Calculated properties

r2SCAN gives cesium chromate in C2/m, no. 12 a density of 4.20 g/cm³, an energy above competing phases of 27 meV/atom and a cohesive energy of 4.46 eV/atom. Experimentally, Cs2CrO4 (Pnma) has a density of 4.24 g/cm³.
PBE predicts that ZrMnRbF7 in Cmcm, no. 63 has a density of 3.84 g/cm³, an energy above competing phases of -6 meV/atom and a cohesive energy of 5.08 eV/atom.
HSE06 predicts that Cs2C12(C2O4) in P-1 has a computed band gap of 0.17 eV.
PBE predicts that Ta2VO3 in Imma has a formation energy of -1.97 eV per atom.
the learned potential PET-MAD, at its own relaxed structure and not DFT's predicts that Cu4K4O5 in I4/mmm, no. 139 has a volume, as a learned potential alone relaxes it of 18.41 Å³ per atom, a formation energy, as a learned potential alone relaxes it of -0.980 eV per atom and an energy above rivals, as a learned potential alone relaxes it of 144 meV per atom.
PBE gives Co4MgY in F-43m, no. 216 a density of 6.69 g/cm³, an energy above competing phases of -20 meV/atom, a cohesive energy of 4.44 eV/atom and a states at Fermi level of 1.45 per eV per atom.
PBE predicts that Rb2TiMoN4 in I-4 has a volume of 19.0 Å³ per atom.
r2SCAN gives Ac2BaP2 in I4/mmm, no. 139 a magnetic moment of 0.00 μB per atom.
DD-r2SCANH with spin-orbit coupling predicts that ordered In0.5Al0.5N in I-42d, no. 122 has a computed band gap of 3.04 eV. In experiments on In0.5Al0.5N (alloy, wurtzite, P63mc), the optical gap is 2.56 eV (film, sputtered on sapphire, degenerate n-type 10^20-10^21 cm-3, Burstein-Moss shifted).
r2SCAN+rVV10 gives Na2NiOsO6 in P21/c a magnetic moment of 0.00 μB per atom.
r2SCAN+U predicts that NiCs3F5 in P4/mmm, no. 123 has a formation energy of -2.74 eV per atom.
HSE06 predicts that FeRbF5 in P4/m, no. 83 has a narrowing of the HSE06 gap on aligning the spins of 0.82 eV and a HSE06 gap with parallel spins of 2.27 eV.